Computed values

amorphous Al2O3/amorphous InGa3Zn2O8 heterostructure, O atom (bonded to 1 Ga at 1.74 Å and 1 Zn at 1.81 Å with an angle of 123°; 4.0 Å from the defect's centre; 0.8 Å into the amorphous InGa3Zn2O8 from the interface) at N on O's site with added H (charge +6; 1.6 Å into the amorphous InGa3Zn2O8 from the interface) in a stack by PBEsol ΔSCF on HSE06 geometries (remark: atoms' shifts narrowly missed their lab check; one small model of the interface; includes a wider rearrangement of the stack; an unsure alignment) => O 1s core-level shift relative to the same atom in the defect-free structure 0.09 eV, initial-state component of the O 1s CLS vs. the same atom in the defect-free cell 0.04 eV, core-hole screening contribution to the O 1s shift with respect to the same atom in the absence of the defect 0.05 eV
amorphous Al2O3/amorphous InGaZn4O7 heterostructure, O atom (bonded to 3 Al at 1.83 Å; 2.5 Å from the defect's centre; 5.0 Å into the amorphous Al2O3 from the interface) at an O vacancy with added N (charge -1; 5.3 Å into the amorphous Al2O3 from the interface) in a stack by PBEsol ΔSCF on HSE06 geometries (remark: atoms' shifts narrowly missed their lab check; one small model of the interface) => O 1s core-level shift with respect to the mean binding energy in the interior of a-Al2O3 without the defect -1.46 eV, initial-state contribution to the O 1s core-level shift relative to the mean line position inside defect-free amorphous Al2O3 -1.42 eV, O 1s final-state shift, referenced to the mean peak position in the interior of the pristine amorphous Al2O3 -0.04 eV
GaN capped with SiO2 on its polar surfaces, O atom (bonded to 1 Si at 1.59 Å and 1 Ga at 1.81 Å with an angle of 125°; 4.3 Å from the defect's centre; 1.0 Å into the amorphous SiO2 from the interface at the Ga face (0001) of GaN) at an N vacancy with added O (charge -1; 1.4 Å into the GaN from the interface at the Ga face (0001) of GaN) in a stack by HSE06 ΔSCF (remark: atoms' shifts narrowly missed their lab check; one small model of the interface) => O 1s core-level shift with respect to the mean binding energy in the interior of a-SiO2 without the defect -2.13 eV
amorphous In-Zn oxide (In:Zn = 1:2), O atom (of a hydroxyl; neighbours Zn at 1.93 Å (which has 4 O), Zn at 2.00 Å (5 O); H at 0.962 Å; 0.96 Å from the defect) at interstitial H (charge -1; as a hydroxyl; nearest metals Zn at 2.4 Å, Zn at 2.5 Å, In at 2.9 Å, Zn at 3.0 Å and In at 3.1 Å) by r2SCAN ΔSCF (remark: a learned potential made the glass; it may ionize in a larger cell; metals trap two of the electrons, and in HSE06 such forms are almost never as stable as charge +1; includes a lasting rearrangement of the glass; without the cell's charged background, about 0.2 eV higher per unit of positive charge) => O 1s binding energy relative to the average for oxygen in the defect-free film 1.38 eV
pristine rhodium (111) substrate, O atom (bonded to C and Ti, and to Rh of the surface; one of 3 alike) of intact adsorbed Ti(OMe)4, coverage 1.01 per nm² by RPBE ΔSCF on r2SCAN+rVV10 geometries (remark: not checked against measurements) => core-level O 1s binding-energy shift (relative to O bonded to C and Ti in gaseous Ti(OMe)4, after adding the adsorbate-free surface's work function) -1.01 eV
simulation model 2 of a non-crystalline SiO2 layer over non-crystalline InGaZnO4, O atom (bonded to 1 H at 0.96 Å, 1 Ga at 2.05 Å and 1 In at 2.07 Å; bonded to the added H; 0.9 Å into the amorphous InGaZnO4 from the interface) at interstitial H (charge +1; 0.6 Å into the amorphous InGaZnO4 from the interface) in a stack by PBEsol ΔSCF on HSE06 geometries (remark: atoms' shifts narrowly missed their lab check; one small model of the interface; atoms move off their sites) => O 1s core-level shift with respect to the mean binding energy in the interior of a-InGaZnO4 without the defect 1.58 eV, initial-state contribution to the O 1s core-level shift relative to the mean line position inside defect-free amorphous InGaZnO4 0.79 eV, O 1s final-state shift, referenced to the mean peak position in the interior of the pristine amorphous InGaZnO4 0.79 eV
amorphous indium gallium zinc oxide with an atomic ratio of In:Ga:Zn = 3:2:1, O atom (neighbours Ga at 1.81 Å (which has 4 O), In at 2.14 Å (6 O), In at 2.21 Å (5 O); 3.12 Å from the defect) at an O vacancy (charge 0; the missing O was bonded to 1 In, 1 Ga and 2 Zn; nearest metals Ga at 1.7 Å, Zn at 2.0 Å, In at 2.4 Å, Zn at 2.5 Å and Ga at 3.2 Å) by HSE06 ΔSCF on r2SCAN geometries (remark: not checked against measurements; a learned potential made the glass) => O 1s binding energy relative to the average for oxygen in the defect-free film -0.22 eV
amorphous Al2O3 on amorphous In3GaZn2O8, O atom (bonded to 1 H at 0.99 Å, 1 Al at 1.94 Å and 1 In at 2.27 Å; bonded to the added H; 0.6 Å into the amorphous In3GaZn2O8 from the interface) at an In vacancy with added H (charge 0; 1.7 Å into the amorphous In3GaZn2O8 from the interface) in a stack by HSE06 ΔSCF (remark: atoms' shifts narrowly missed their lab check; one small model of the interface) => O 1s core-level shift relative to the same atom in the defect-free structure 1.33 eV
SiO2(101) (α-cristobalite, single SiOH: 4.9 nm⁻²), O atom (in a molecule with no bond to the surface; bonded to C and Ni; one of 4 alike) of intact adsorbed Ni(acac)2, coverage 0.61 per nm² by r2SCAN ΔSCF on r2SCAN+rVV10 geometries (remark: not checked against measurements) => core-level O 1s binding-energy shift (relative to O bonded to C and Ni in gaseous Ni(acac)2) 0.85 eV, initial-state part of the O 1s shift (relative to O bonded to C and Ni in gaseous Ni(acac)2) 1.38 eV, final-state (screening) part of the O 1s shift (relative to O bonded to C and Ni in gaseous Ni(acac)2) -0.53 eV
amorphous oxide of In and Ga in the atomic ratio 1:1, O atom (neighbours Ga at 1.84 Å (which has 4 O), In at 2.03 Å (6 O), In at 2.08 Å (5 O); 2.5 Å from the defect) at interstitial H (charge -1; as H on metal; nearest metals In at 1.8 Å, In at 2.2 Å, In at 2.5 Å, Ga at 3.0 Å and Ga at 3.2 Å) by HSE06 ΔSCF on r2SCAN geometries (remark: not checked against measurements; a learned potential made the glass; usually not the lowest form at this charge; without the cell's charged background, about 0.2 eV higher per unit of positive charge) => O 1s binding energy relative to the average for oxygen in the defect-free film 0.10 eV
HfO2/SiO2 on (001) Si0.75Ge0.25 coherently strained to silicon, O atom (bonded to 1 B at 1.33 Å and 1 Si at 1.66 Å with an angle of 136°; bonded to the added B; 0.2 Å into the Si0.75Ge0.25 from the Si0.75Ge0.25/SiO2 interface at the channel's lower face) at a Si dangling bond (backed by two Ge and one O) with B in place of the Si (charge 0; 0.9 Å into the Si0.75Ge0.25 from the Si0.75Ge0.25/SiO2 interface at the channel's lower face) in a stack by HSE06 ΔSCF (remark: atoms' shifts narrowly missed their lab check; one small model of the interface; the alloy is an ordered stand-in) => O 1s core-level shift relative to the same atom in the defect-free structure 0.55 eV
amorphous indium gallium zinc oxide with an atomic ratio of In:Ga:Zn = 2:3:1, hydroxyl's O at interstitial H (charge +1) by r2SCAN ΔSCF (remark: a learned potential made the glass; without the cell's charged background, about 0.2 eV higher per unit of positive charge; some sites aren't minima in HSE06; some sites include a lasting rearrangement of the glass) => average O 1s binding energy shift of 34 sites with respect to the O average in the defect-free film 1.38 eV, minimum ΔE_B(O 1s) over 34 sites, referenced to the mean for O in the defect-free film 0.88 eV, O 1s core-level shift (CLS) from the mean O 1s BE of the defect-free film, maximum across 34 sites 2.17 eV, ΔE_B(O 1s) relative to the O average in the defect-free film (mean of the 4 sites coordinated to 2 Ga) 1.65 eV, relative O 1s binding energy (O mean in the defect-free film set to zero), mean across the 3 sites with 2 In + 1 Zn coordination 1.22 eV, ΔE_B(O 1s) relative to the O average in the defect-free film (mean of the 6 sites coordinated to 3 In) 1.32 eV
GeO2 on (001)-oriented Ge, O atom (bonded to 2 Ge at 1.74 to 1.76 Å with an angle of 128°; 4.2 Å from the defect's centre; at the interface) at a Ge dangling bond (backed by three Ge) (charge 0; spin moment 1 μB; 1.4 Å into the Ge from the interface) in a stack by r2SCAN ΔSCF on HSE06 geometries (remark: atoms' shifts narrowly missed their lab check; one small model of the interface; the mean of any spin-split line) => O 1s core-level shift relative to the same atom in the defect-free structure 0.00 eV
amorphous oxide of In and Ga in the atomic ratio 1:2, O atom (neighbours Ga at 1.83 Å (which has 4 O), In at 2.06 Å (5 O), In at 2.15 Å (5 O)), defect-free, quenched sample 5 by HSE06 ΔSCF on r2SCAN geometries (remark: not checked against measurements; a learned potential made the glass) => O 1s binding energy relative to the average for oxygen in the defect-free film 0.23 eV
c-In2O3, Ge_{In}–Mg_{In}, charge 0, on the In site with 6 O at 2.18 Å and the In site with 6 O at 2.13 to 2.23 Å, atom: O with 1 Ge at 1.91 Å, 2 In at 2.17 to 2.23 Å and 1 Mg at 2.38 Å, 1.9 Å from the defect by PBEsol ΔSCF on r2SCAN geometries (remark: such values missed their lab check) => ΔBE(O 1s) vs. defect-free bulk -0.02 eV
amorphous ZrO2/amorphous SiO2 heterostructure, O atom (bonded to 1 Si at 1.60 Å and 1 Zr at 2.00 Å with an angle of 102°; 2.3 Å from the defect's centre; 1.4 Å into the amorphous SiO2 from the interface) at interstitial H (charge -1; 2.5 Å into the amorphous SiO2 from the interface) in a stack by r2SCAN ΔSCF on HSE06 geometries (remark: atoms' shifts narrowly missed their lab check; one small model of the interface) => O 1s core-level shift relative to the same atom in the defect-free structure -0.27 eV
amorphous HfO2/amorphous In2O3 heterostructure, O atom (bonded to 1 H at 0.97 Å and 3 In at 2.11 to 2.35 Å; bonded to the added H; 2.3 Å into the amorphous In2O3 from the interface) at an O vacancy with added NH (charge +5; spin moment 1 μB; 1.3 Å into the amorphous In2O3 from the interface) in a stack by r2SCAN ΔSCF on HSE06 geometries (remark: atoms' shifts narrowly missed their lab check; one small model of the interface; the mean of any spin-split line; includes a wider rearrangement of the stack; atoms move off their sites; the passivant doesn't stay bonded at the defect) => O 1s core-level shift with respect to the mean binding energy in the interior of a-In2O3 without the defect 2.44 eV
HfO2/SiO2 on Si0.5Ge0.5(001) strained to Si, O atom (bonded to 2 Si at 1.61 to 1.64 Å with an angle of 124°; 2.4 Å into the amorphous SiO2 from the SiO2/HfO2 interface nearest the channel's lower face) in a stack by r2SCAN ΔSCF on HSE06 geometries (remark: atoms' shifts narrowly missed their lab check; one small model of the interface; the alloy is an ordered stand-in) => shift in oxygen 1s binding energy from the average for atoms inside the amorphous SiO2 layer atop the channel -0.30 eV
SiO2 on Si0.75Ge0.25(110) biaxially strained to the Si lattice constant, O atom (bonded to 2 Si at 1.62 to 1.66 Å with an angle of 142°; 3.3 Å from the defect's centre; 0.9 Å into the amorphous SiO2 from the interface) at a Si dangling bond (backed by three Si, a centre of the Pb family) (charge 0; spin moment 1 μB; 0.8 Å into the Si0.75Ge0.25 from the interface) in a stack by PBEsol ΔSCF on HSE06 geometries (remark: atoms' shifts narrowly missed their lab check; one small model of the interface; the mean of any spin-split line) => O 1s core-level shift with respect to the mean binding energy in the interior of a-SiO2 without the defect -0.94 eV
amorphous indium gallium zinc oxide with an atomic ratio of In:Ga:Zn = 1:4:1, O atom (of those within 4 Å) whose 1s level changes most at an O vacancy (charge 0) by LAK ΔSCF on r2SCAN geometries (remark: not checked against measurements; a learned potential made the glass; some sites may ionize in a larger cell; some sites include a lasting rearrangement of the glass) => average O 1s binding energy shift of 32 sites with respect to the O average in the defect-free film -0.12 eV, minimum ΔE_B(O 1s) over 32 sites, referenced to the mean for O in the defect-free film -1.24 eV, O 1s core-level shift (CLS) from the mean O 1s BE of the defect-free film, maximum across 32 sites 0.90 eV, O 1s ΔBE spread (1σ over 32 sites) 0.54 eV, ΔE_B(O 1s) relative to the O average in the defect-free film (mean of the 8 sites coordinated to 3 Ga) 0.09 eV, relative O 1s binding energy (O mean in the defect-free film set to zero), mean across the 8 sites with 1 In + 2 Ga coordination 0.04 eV
amorphous Ga-Zn oxide (Ga:Zn = 1:1), O atom (neighbours Ga at 1.80 Å (which has 4 O), Ga at 1.84 Å (4 O), Zn at 1.96 Å (4 O)), defect-free, quenched sample 5 by LAK ΔSCF on r2SCAN geometries (remark: not checked against measurements; a learned potential made the glass) => O 1s binding energy relative to the average for oxygen in the defect-free film -0.09 eV
hydroxylated (001) face of anatase-phase TiO2 bearing 4.7 terminal OH groups per square nanometer, O atom (in ClMoO2; bonded to Mo, and to Ti of the surface) of the adsorbed product of the step O-H* + MoO2Cl2 → O-MoO2Cl* + HCl, coverage 0.78 per nm² by PBEsol ΔSCF on r2SCAN+rVV10 geometries (remark: its lab check passed, but had no case like this; the real surface's full reconstruction is left out; the product may have lower forms) => O 1s binding energy shift relative to the substrate peak 0.77 eV
clean C54-TiSi2(001), O atom (bonded to Mo, and to Ti of the surface) of intact adsorbed MoOCl4, coverage 0.64 per nm² by r2SCAN ΔSCF on r2SCAN+rVV10 geometries (remark: not checked against measurements; the thin slab distorts; the surface is metastable, as it has a lower form; partly dissociated, with a bond stretched by over 18%; at best metastable, as a reacted form is lower) => O 1s binding energy shift relative to O bonded to Mo in gas-phase MoOCl4 (work function of the adsorbate-free surface added) -6.10 eV, O 1s BE shift, initial-state part (adsorbate-free surface WF added, reference: O bonded to Mo in gas-phase MoOCl4) -3.56 eV, electronic relaxation part of the work-function-corrected oxygen 1s XPS shift vs. O attached to Mo in MoOCl4 vapour (Φ of the adsorbate-free surface added) -2.54 eV
amorphous Al2O3 on β-Ga2O3(-201), O atom (bonded to 3 Al at 1.76 to 2.04 Å; 1.7 Å from the defect's centre; 3.5 Å into the amorphous Al2O3 from the interface) at an O vacancy (charge +2; 1.9 Å into the amorphous Al2O3 from the interface) in a stack by PBEsol ΔSCF on HSE06 geometries (remark: atoms' shifts narrowly missed their lab check; one small model of the interface; the glass has partly ordered; includes this model's interface dipole) => O 1s XPS binding-energy shift relative to the mean peak position in defect-free β-Ga2O3 0.97 eV, initial-state part of the O 1s shift (relative to the mean line inside the β-Ga2O3 without the defect) 0.15 eV, final-state (screening) part of the O 1s shift (relative to the mean line inside the β-Ga2O3 without the defect) 0.82 eV